DFT results

compound & symmetry & system & method & remark & density of states within about 0.2 eV of the Fermi level [states/eV per atom] \\
\hline
hexagonal intermetallic CaZnPb & P6$_{3}$mc & - & DFT-HSE06 & - & 0.088 \\
monoclinic vanadium molybdenum selenide (V$_{2}$MoSe$_{6}$) & C2/m & nanosheet, N = 2 layers & DFT-r2SCAN & doubtful & 0.294 \\
orthorhombic intermetallic WRh$_{3}$ & Pmmn & (1 0 0) slab, 6.5 Å thin film & DFT-r2SCAN & - & 1.206 \\
tetragonal zirconium germanide (Zr$_{2}$Ge) & I4/mcm & (1 0 1) slab, 4.2 Å thin film & DFT-r2SCAN & - & 1.007 \\
monoclinic zirconium vanadium nitride (Zr$_{2}$VN$_{2}$) & C2/m & - & r²SCAN+SOC & - & 0.391 \\
Mg3Zn2In & - & (110) film, about 9 Å thick (on the ordered crystal's own axes), with Ag for the outermost Mg & WC & doubtful & 0.429 \\
monoclinic intermetallic Hf$_{2}$PtAu & P2$_{1}$/m & (1 0 0) slab, 10.2 Å thin film & DFT (LDA) & doubtful & 0.669 \\
trigonal intermetallic AgCu$_{3}$Al$_{2}$ & P3m1 & (11-20) slab, 6.9 Å thin film & DFT-r2SCAN & doubtful & 0.324 \\
orthorhombic scandium digermanide & Cmcm & (0 0 1) slab, 9.4 Å thin film & DFT-r2SCAN & - & 0.375 \\
tetragonal strontium iridium germanide (SrIr$_{2}$Ge$_{2}$) & I4/mmm & (1 0 0) slab, 6.3 Å thin film & rVV10 & doubtful & 0.510 \\
indium bismuthide & - & (010)-oriented film, ≈8-Å-thick layer with the outermost In substituted by Al, indices in the ordered crystal's lattice basis & TASK & doubtful: the run may have ended in a false, metastable or unconverged electronic or spin state & 0.475 \\
tetragonal intermetallic Au$_{2}$In & I4/mcm & (1 0 1) slab, 13.6 Å thin film & DFT-r2SCAN & doubtful & 0.308 \\
hexagonal intermetallic Sr$_{5}$Mg & P-62m & - & DFT-HSE06 & - & 0.691 \\
intermetallic ScAuAg & - & (110)-oriented film, ~7 Å thick, outermost Ag replaced by Cd & WC & - & 0.570 \\
tetragonal intermetallic Ag$_{3}$Cu$_{7}$ & P4/mmm & (1 1 0) slab, 8.0 Å thin film & DFT-r2SCAN & - & 0.307 \\
orthorhombic TiSbTe & Immm & (1 0 0) slab, 11.1 Å thin film & DFT-HSE06 & - & 0.368 \\